[r2SCAN on rescaled PBEsol geometries] Co in No. 194, freestanding 0.79 nm (0001) film, 4-atomic-layer slab, ordered O adsorption on the top side at a coverage of 9.6 × 10¹⁴ atoms/cm², conduction along [11-20] at 300 K (remark: not checked against measurements; for the clean film: a lower magnetic state may have been missed): ballistic conductance relative to the clean film along the same crystal direction = 0.744